First-principles data

crystal & space group & functional & hole conductivity effective mass (directional harmonic mean) [m₀] \\
\hline
tetragonal SrCu2SiS4 & I-42m, no. 121 & SOGGA & 0.698 \\